DFT results

With r²SCAN, we obtain for Sn<sub>4</sub>(PO<sub>4</sub>)<sub>3</sub> [R3c, no. 161] a per-atom electron population of the occupied O(2p) states of 5.0 and an O 2p-band center vs. E<sub>F</sub> (occupied states) of -3.76 eV.
Calculations on Fe<sub>2</sub>OF<sub>3</sub> [Amm2, no. 38] with r2SCAN+U shifted to the HSE06 gap yield a calculated energy difference ΔE (absorption onset minus band gap) of 1.89 eV, a photon energy at which the direct absorption coefficient reaches 10 μm⁻¹ of 3.33 eV, an absorption coefficient at 589 nm from direct transitions of 0.00 per μm and an ideal PCE at 0.5 μm absorber thickness (direct transitions only) of 0.9 %.
With r2SCAN+rVV10, we obtain for Sr<sub>3</sub>SnN [Pm-3m, no. 221] a Bader volume averaged over Sr sites of 20.8 Å^3, a Bader volume averaged over Sn sites of 58.3 Å^3 and a Bader volume averaged over N sites of 21.0 Å^3.
With r²SCAN, we obtain for Ag6Au5Sb [C2/m] a plasma energy ħω_p of 5.95 eV, a root-mean-square Fermi velocity of 9.08 ×10⁵ m/s, a product of electrical resistivity ρ and carrier mean free path λ of 13.4 ×10⁻¹⁶ Ω m², a minimum plasma frequency of 5.83 eV, a max. plasma freq. of 6.06 eV and a ρ × λ (best axis) of 12.7 ×10⁻¹⁶ Ω m².